DFT results

[r²SCAN] substitutional C on the N site at the Σ5 (210)/[001] STGB of rock-salt TiN, on the N site under the strongest compression, 1 solute/0.80 nm² (remark: not checked against measurements): energy change on moving the solute from a substitutional site in bulk TiN to the segregation site = -0.07 eV